First-principles data

K2MgGeTe4 in I-42m by DD-r2SCANH with spin-orbit coupling → excess of the least direct gap over the band gap by DD-r2SCANH 0.22 eV
gallium aluminum phosphide (GaAl3P4) in P-43m by BSE on r2SCAN → linear dichroism of the P K edge 0.00 Mb, depth of the P K edge's first peak under the conduction band by the Bethe-Salpeter equation -1.5 eV
CaNiF6 in R-3 by QSGW → calculated band gap 7.65 eV
silver manganese indium telluride (AgMnInTe3) in I-42d, (101)-oriented surface by r²SCAN → surface energy 0.47 J/m²